| formula | symmetry | system | method | strain energy Es [meV atom⁻¹] | average of the two in-plane principal stresses (tension taken as positive) [GPa] |
|---|---|---|---|---|---|
| MgRuCuZn | Pmmm | +1.2% biaxial strain in the (001) plane | PET-MAD-S 1.6 (machine-learned potential) | 2.757 | 2.631 |